Calculated properties

RPBE gives diffusion of the pair of substitutional Ta and a vacancy on Ni sites along the Σ3 (111)[1-10] symmetric tilt grain boundary in CsCl-type NiAl (remark: not checked against measurements; the defect's lowest form includes an antisite, and might come apart) an E_segr vs the same defect in bulk NiAl (<0 = bound) of -1.33 eV. RPBE predicts that diffusion of the interstitial C along the coincidence interface of NiAl(110) with Si-terminated 3C-SiC(111) (matched at 10:14 surface cells, rotated by 10.9°, SiC strained by 1.4% and -0.6%) (remark: the same calculation in r2SCAN missed its lab check; an idealized interface) has an E_segr vs the same defect in bulk NiAl (<0 = bound) of -1.97 eV.